First-principles data

* α-gallium nitride, vacancy-Ge pair (V_{N}–Ge_{Ga}), charge +1, spin 1/2, about C3v symmetry, nucleus: Ga with 4 N at 1.94 to 1.95 Å, 5.2 Å from the atom with the most spin: PBEsol on HSE06 geometries ⁶⁹Ga quadrupolar coupling constant C_Q -1.20 MHz, spin-up minus spin-down electron count in the atom's Voronoi cell 0.005 electrons